Simulation summary

WCl6 adsorbed on W(110) was studied in rev-vdW-DF2 (remark: this method missed its lab check on binding energies; some starts fell apart, so it may be short-lived), where its G_ads (harmonic), 10 Pa, 200 °C equals -1.94 eV, its G_ads (harmonic), 10 Pa, 300 °C equals -1.70 eV and its G_ads (harmonic), 10 Pa, 400 °C equals -1.47 eV.